VN (P6̄m2), Sc diffusion via vacancies, on the V sublattice, in a pair with one V vacancy by r2SCAN (remark: a structure wasn't relaxed in its final electronic state) → Bader charge of Sc (in the lowest state) 1.70 e, magnetic moment of Sc (in the lowest state) 0.05 μB, relaxation volume (in the lowest state) 3.6 Å³, shortest Sc-N distance (in the lowest state) 2.09 Å, shortest Sc-V distance (in the lowest state) 2.65 Å
an extra Sc atom in amorphous La2O3, charge +3, mean over cells' lowest sites by r2SCAN (remark: a learned potential made the glass) → Bader charge of Sc 2.05 e, net spin moment 0.0 μB